Calculated properties

At the PBEsol level, tetragonal Pd₄RhSc₅ [P4/mmm] (under biaxial strain of +2% in the (100) plane) shows a volume of 17.5 Å³/atom.
At the r²SCAN+rVV10 level, orthorhombic Mg₃NiO₄ [Cmmm] shows a net magnetic moment of 0.00 μB/atom.
At the LDA level, La6Bi3PS2 [C2/m] (remark: doubtful: it includes the strain energy of another functional's geometry) shows a formation energy of -1.54 eV/atom.
According to r2SCAN, hexagonal CoGaO₃ [P6₃/mmc] (remark: doubtful: two programs disagree under PBEsol) has a calculated band gap of 1.68 eV.
According to GW (G0W0@r²SCAN), an isolated sheet of InSiTe₃ has a calculated band gap of 1.95 eV.
At the LDA level, C2H3P [Cmc21] shows a calculated smallest direct gap of 2.667 eV.
According to HSE06+D3, triclinic C₄H₈N₂O₂Se [P-1] (under biaxial strain of -0.5% in the (010) plane) (remark: doubtful) has a mean electron effective mass of 3.43 m_e.
At the OFR2 level, SnBi3O7 [C2221] shows a calculated band gap of 0.00 eV.
According to MACE-MPA-0 (machine-learned potential), orthorhombic LuTaO₄ (lutetium tantalate) [Cmc2₁] (remark: without LO-TO splitting) has a highest zone-center phonon frequency of 922 cm-1.
According to rev-vdW-DF2, monoclinic AgBr₆Pd [C2/m] (under biaxial strain of +1.5% in the (001) plane) has a calculated band gap of 0.00 eV.
At the HSE12s level, monoclinic Al₄CuRh [C2/m] shows a density of states within about 0.2 eV of the Fermi level of 0.228 states/eV per atom.
According to HSE06+D3, CdI2-type silicon disulfide (at 4 GPa) has a mean electron effective mass of 0.34 m_e.
According to PBEsol+DMFT, tetragonal Co₃Ga₂ [P4/mmm] has a largest lasting moment of a d shell in the paramagnet of 1.612 μB and a largest instantaneous moment of a d shell of 1.882 μB.
According to HSE06, tetragonal MoNi₂TaTi₂ [P4mm] has a volume of 14.5 Å³/atom.
According to r2SCAN, monoclinic AlO₃V [C2/m] (magnetic configuration: parallel) has a largest spin moment on one atom of 1.860 μB.
According to rVV10, tetragonal CoSn₂ (cobalt distannide) [I4/mcm] (-2.25% [001] uniaxial strain) has a density of states within about 0.2 eV of the Fermi level of 0.472 states/eV per atom.
According to r2SCAN, triclinic Ag₂GeS₂Se₂Sr [P1] (P1 site ordering, fraction of unlike pairs = 50%) has a formation energy of -0.84 eV/atom.
According to PET-OMat-S (machine-learned potential), TaCu5 [C2/m] has a volume of 13.0 Å³/atom.
At the r²SCAN+SOC level, cubic AlPtTa₆ [Pm-3] (in the unit cell of V₆PtAl) shows a calculated band gap of 0.00 eV.
According to HSE06, BaFe2Ga5 [Immm] has a density of states within about 0.2 eV of the Fermi level of 0.324 states/eV per atom, a spin polarisation near the Fermi level of -12.90 % and a largest spin moment on one atom of 2.914 μB.
According to PBEsol, tetragonal CdLi₂SiTe₄ [I-42m] has a shear modulus (Hill average) of 10.29 GPa, a Young's modulus (Hill average) of 27.65 GPa, an elastic constant C11 of 43.18 GPa, an elastic constant C12 of 29.32 GPa and an elastic constant C13 of 22.57 GPa.
According to LDA (VWN), tetragonal Ni₂B (dinickel boride) [I4/mcm] (-0.5% [001] uniaxial strain) has a density of states within about 0.2 eV of the Fermi level of 0.617 states/eV per atom.
At the LDA level, FeRh2Ge [Fm-3m] (on the lattice of FeCo2Ge) shows a calculated band gap of 0.00 eV.
According to HSE06+D3, Rn [Fm-3m] has an elastic constant C44 of 1.37 GPa and a Poisson's ratio (Hill average) of 0.267.